First-principles data

orthorhombic YTaN2 (space group Pnma, orthorhombic) by HSE06 (remark: doubtful: it includes the strain energy of another functional's geometry) -> formation energy -1.53 eV per atom
tetragonal Cu8P (space group I4/mmm, tetragonal) by HSE06 (remark: doubtful: it includes the strain energy of another functional's geometry) -> formation energy 0.00 eV per atom
BaSrAl4S8 (space group C222) by OFR2 -> formation energy -1.61 eV per atom
trigonal In6N3PAs2 (space group P31m, trigonal) by MS-B86bl (remark: doubtful: it includes the strain energy of another functional's geometry) -> formation energy 0.22 eV per atom